{"compound": "Al8 Mo3", "space_group": "C2/m", "method": "r2SCAN", "magnetic moment per atom [Bohr magnetons per atom]": 0.00}
{"compound": "Br1 C1 La1 N2", "space_group": "P2_1/m", "method": "r2SCAN", "magnetic moment per atom [Bohr magnetons per atom]": 0.00}